NbWMoSi6 in Fmm2 by r2SCAN => d_max from Nb to its first coordination shell 2.648 Å
NbVO5 in Pmn21 by r2SCAN => d_max from Nb to its first coordination shell 1.948 Å